When AuLa4Se2S (No. 10) is calculated with r2SCAN+rVV10, the imaginary part of the interband dielectric function at 0.5 eV is 41, the imaginary part of the interband dielectric function at 0.75 eV is 32, the imaginary part of the interband dielectric function at 1 eV is 26, the imaginary part of the interband dielectric function at 1.25 eV is 18, the imaginary part of the interband dielectric function at 1.5 eV is 13 and the imaginary part of the interband dielectric function at 2 eV is 4.3. We ran DFT-r2SCAN on ordered YTaGe0.5Si0.5 (No. 99) and found that its imaginary part of the interband dielectric function at 3 eV is 16 and its imaginary part of the interband dielectric function at 5 eV is 8.0. When Al2Cu5Ni (No. 55) is calculated with DFT-r2SCAN, the imaginary part of the interband dielectric function at 3 eV is 11 and the imaginary part of the interband dielectric function at 5 eV is 7.3. We ran DFT-r2SCAN on AgCu3 (No. 12) and found that its imaginary part of the interband dielectric function at 0.5 eV is 34, its imaginary part of the interband dielectric function at 0.75 eV is 16, its imaginary part of the interband dielectric function at 1 eV is 5.8, its imaginary part of the interband dielectric function at 1.25 eV is 2.8, its imaginary part of the interband dielectric function at 1.5 eV is 1.6 and its imaginary part of the interband dielectric function at 2 eV is 6.0. When Zr2Hf (No. 62) is calculated with DFT-r2SCAN, the imaginary part of the interband dielectric function at 3 eV is 18 and the imaginary part of the interband dielectric function at 5 eV is 8.0. When Sr2Rh3PtBi4 (P-4m2) is calculated with r2SCAN+rVV10, the imaginary part of the interband dielectric function at 3 eV is 7.1 and the imaginary part of the interband dielectric function at 5 eV is 8.1. When Au6Nb2Hf (No. 166) is calculated with DFT-r2SCAN, the imaginary part of the interband dielectric function at 3 eV is 14 and the imaginary part of the interband dielectric function at 5 eV is 11. When AuAg2SiS4 (No. 121) is calculated with DFT-r2SCAN, the imaginary part of the interband dielectric function at 0.5 eV is 8.0, the imaginary part of the interband dielectric function at 0.75 eV is 7.8, the imaginary part of the interband dielectric function at 1 eV is 10, the imaginary part of the interband dielectric function at 1.25 eV is 5.7, the imaginary part of the interband dielectric function at 1.5 eV is 1.6 and the imaginary part of the interband dielectric function at 2 eV is 1.8. When Al7Pd2Zr3 (No. 166) is calculated with DFT-r2SCAN, the imaginary part of the interband dielectric function at 3 eV is 17 and the imaginary part of the interband dielectric function at 5 eV is 11. We ran DFT-r2SCAN on Sr3Ni2Zn4 (C2/m) and found that its imaginary part of the interband dielectric function at 3 eV is 6.7 and its imaginary part of the interband dielectric function at 5 eV is 2.8. When Pb8Te (I4/mmm) is calculated with DFT-r2SCAN, the imaginary part of the interband dielectric function at 0.5 eV is 161, the imaginary part of the interband dielectric function at 0.75 eV is 76, the imaginary part of the interband dielectric function at 1 eV is 53, the imaginary part of the interband dielectric function at 1.25 eV is 31, the imaginary part of the interband dielectric function at 1.5 eV is 24 and the imaginary part of the interband dielectric function at 2 eV is 24. We ran DFT-r2SCAN on ZnRuCa (No. 74) and found that its imaginary part of the interband dielectric function at 3 eV is 10 and its imaginary part of the interband dielectric function at 5 eV is 4.2. We ran DFT-r2SCAN on CuIrSrGe2 (No. 119) and found that its imaginary part of the interband dielectric function at 0.5 eV is 45, its imaginary part of the interband dielectric function at 0.75 eV is 36, its imaginary part of the interband dielectric function at 1 eV is 23, its imaginary part of the interband dielectric function at 1.25 eV is 16, its imaginary part of the interband dielectric function at 1.5 eV is 9.1 and its imaginary part of the interband dielectric function at 2 eV is 4.8. We ran DFT-r2SCAN on Ni2CaGe2 (No. 139) and found that its imaginary part of the interband dielectric function at 0.5 eV is 50, its imaginary part of the interband dielectric function at 0.75 eV is 29, its imaginary part of the interband dielectric function at 1 eV is 16, its imaginary part of the interband dielectric function at 1.25 eV is 11, its imaginary part of the interband dielectric function at 1.5 eV is 10 and its imaginary part of the interband dielectric function at 2 eV is 8.0. When AlW2Si3 (No. 99) is calculated with DFT-r2SCAN, the imaginary part of the interband dielectric function at 0.5 eV is 28, the imaginary part of the interband dielectric function at 0.75 eV is 13, the imaginary part of the interband dielectric function at 1 eV is 14, the imaginary part of the interband dielectric function at 1.25 eV is 8.8, the imaginary part of the interband dielectric function at 1.5 eV is 7.3 and the imaginary part of the interband dielectric function at 2 eV is 8.8. When Sc6AsN2S3 (No. 12) is calculated with DFT-r2SCAN, the imaginary part of the interband dielectric function at 0.5 eV is 29, the imaginary part of the interband dielectric function at 0.75 eV is 36, the imaginary part of the interband dielectric function at 1 eV is 13, the imaginary part of the interband dielectric function at 1.25 eV is 8.2, the imaginary part of the interband dielectric function at 1.5 eV is 6.9 and the imaginary part of the interband dielectric function at 2 eV is 5.4. We ran DFT-r2SCAN on PtIrRuNi (No. 99) and found that its imaginary part of the interband dielectric function at 0.5 eV is 167, its imaginary part of the interband dielectric function at 0.75 eV is 135, its imaginary part of the interband dielectric function at 1 eV is 96, its imaginary part of the interband dielectric function at 1.25 eV is 72, its imaginary part of the interband dielectric function at 1.5 eV is 54 and its imaginary part of the interband dielectric function at 2 eV is 34. When Y4CNS2 (No. 164) is calculated with DFT-r2SCAN, the imaginary part of the interband dielectric function at 0.5 eV is 6.8, the imaginary part of the interband dielectric function at 0.75 eV is 5.1, the imaginary part of the interband dielectric function at 1 eV is 0.06, the imaginary part of the interband dielectric function at 1.25 eV is 0.42, the imaginary part of the interband dielectric function at 1.5 eV is 2.2 and the imaginary part of the interband dielectric function at 2 eV is 4.5. We ran DFT-r2SCAN on Ru2LaGeAs (No. 107) and found that its imaginary part of the interband dielectric function at 0.5 eV is 17, its imaginary part of the interband dielectric function at 0.75 eV is 23, its imaginary part of the interband dielectric function at 1 eV is 19, its imaginary part of the interband dielectric function at 1.25 eV is 13, its imaginary part of the interband dielectric function at 1.5 eV is 13 and its imaginary part of the interband dielectric function at 2 eV is 16. When PbHgSr (No. 186) is calculated with DFT-r2SCAN, the imaginary part of the interband dielectric function at 3 eV is 11 and the imaginary part of the interband dielectric function at 5 eV is 4.6. We ran DFT-r2SCAN on AuCa3N (No. 62) and found that its imaginary part of the interband dielectric function at 0.5 eV is 70, its imaginary part of the interband dielectric function at 0.75 eV is 18, its imaginary part of the interband dielectric function at 1 eV is 7.1, its imaginary part of the interband dielectric function at 1.25 eV is 4.2, its imaginary part of the interband dielectric function at 1.5 eV is 3.6 and its imaginary part of the interband dielectric function at 2 eV is 2.2. When Sn7Ru2La3 (No. 65) is calculated with DFT-r2SCAN, the imaginary part of the interband dielectric function at 0.5 eV is 67, the imaginary part of the interband dielectric function at 0.75 eV is 37, the imaginary part of the interband dielectric function at 1 eV is 24, the imaginary part of the interband dielectric function at 1.25 eV is 22, the imaginary part of the interband dielectric function at 1.5 eV is 23 and the imaginary part of the interband dielectric function at 2 eV is 18. We ran DFT-r2SCAN on Au2Pd5Sc (No. 55) and found that its imaginary part of the interband dielectric function at 0.5 eV is 59, its imaginary part of the interband dielectric function at 0.75 eV is 50, its imaginary part of the interband dielectric function at 1 eV is 48, its imaginary part of the interband dielectric function at 1.25 eV is 41, its imaginary part of the interband dielectric function at 1.5 eV is 32 and its imaginary part of the interband dielectric function at 2 eV is 21. When CaGe (No. 63) is calculated with DFT-r2SCAN, the imaginary part of the interband dielectric function at 0.5 eV is 5.8, the imaginary part of the interband dielectric function at 0.75 eV is 7.4, the imaginary part of the interband dielectric function at 1 eV is 8.1, the imaginary part of the interband dielectric function at 1.25 eV is 4.5, the imaginary part of the interband dielectric function at 1.5 eV is 3.8 and the imaginary part of the interband dielectric function at 2 eV is 6.9. We ran DFT-r2SCAN on Ti4C3 (No. 166) and found that its imaginary part of the interband dielectric function at 3 eV is 15 and its imaginary part of the interband dielectric function at 5 eV is 8.9. When GaAuCu4 (No. 59) is calculated with DFT-r2SCAN, the imaginary part of the interband dielectric function at 0.5 eV is 101, the imaginary part of the interband dielectric function at 0.75 eV is 42, the imaginary part of the interband dielectric function at 1 eV is 21, the imaginary part of the interband dielectric function at 1.25 eV is 12, the imaginary part of the interband dielectric function at 1.5 eV is 7.7 and the imaginary part of the interband dielectric function at 2 eV is 5.6. When Pd6PtZn (Fm-3m) is calculated with DFT-r2SCAN, the imaginary part of the interband dielectric function at 0.5 eV is 103, the imaginary part of the interband dielectric function at 0.75 eV is 56, the imaginary part of the interband dielectric function at 1 eV is 37, the imaginary part of the interband dielectric function at 1.25 eV is 28, the imaginary part of the interband dielectric function at 1.5 eV is 22 and the imaginary part of the interband dielectric function at 2 eV is 13. We ran r2SCAN+rVV10 on La6As3P2S (No. 12) and found that its imaginary part of the interband dielectric function at 0.5 eV is 0.45, its imaginary part of the interband dielectric function at 0.75 eV is 0.18, its imaginary part of the interband dielectric function at 1 eV is 0.18, its imaginary part of the interband dielectric function at 1.25 eV is 1.2, its imaginary part of the interband dielectric function at 1.5 eV is 4.1 and its imaginary part of the interband dielectric function at 2 eV is 7.3. We ran DFT-r2SCAN on Cu2CaSi (No. 63) and found that its imaginary part of the interband dielectric function at 3 eV is 9.9 and its imaginary part of the interband dielectric function at 5 eV is 5.2. When Zn5Ag5La2 (No. 47) is calculated with DFT-r2SCAN, the imaginary part of the interband dielectric function at 0.5 eV is 90, the imaginary part of the interband dielectric function at 0.75 eV is 60, the imaginary part of the interband dielectric function at 1 eV is 37, the imaginary part of the interband dielectric function at 1.25 eV is 24, the imaginary part of the interband dielectric function at 1.5 eV is 20 and the imaginary part of the interband dielectric function at 2 eV is 15. We ran DFT-r2SCAN on RuCoNbSc (No. 99) and found that its imaginary part of the interband dielectric function at 0.5 eV is 36, its imaginary part of the interband dielectric function at 0.75 eV is 13, its imaginary part of the interband dielectric function at 1 eV is 13, its imaginary part of the interband dielectric function at 1.25 eV is 20, its imaginary part of the interband dielectric function at 1.5 eV is 23 and its imaginary part of the interband dielectric function at 2 eV is 22. When Li4Si2H (No. 65) is calculated with DFT-r2SCAN, the imaginary part of the interband dielectric function at 0.5 eV is 1.9, the imaginary part of the interband dielectric function at 0.75 eV is 2.1, the imaginary part of the interband dielectric function at 1 eV is 2.2, the imaginary part of the interband dielectric function at 1.25 eV is 1.8, the imaginary part of the interband dielectric function at 1.5 eV is 1.8 and the imaginary part of the interband dielectric function at 2 eV is 3.9.